DFT results

Within RPBE on rescaled r2SCAN geometries, interstitial He in tetragonal Ru$_{2}$Al$_{3}$ (I4/mmm) (alternative low-energy configuration, He coordinated to 1 Al and 1 Ru, 1.14 Å from the closest Al site of the defect-free lattice) (remark: not checked against measurements) is found to have a ΔE without ZPE vs. the lowest-energy r2SCAN site (He next to 2 Ru) of 0.11 eV. Within r2SCAN, interstitial N in cubic PtAl$_{2}$ (Fm$\bar{3}$m) (alternative low-energy N site with 4 Al neighbours, off-lattice Pt relaxation, 0.94 Å from the closest ideal Pt position) (remark: not checked against measurements; the lowest interstitial has a host atom off its site, which may take a high barrier to reach) is found to have a ΔE vs. r2SCAN ground-state site (N coordinated by 4 Al, off-site host Pt), excl. ZPE of 0.11 eV.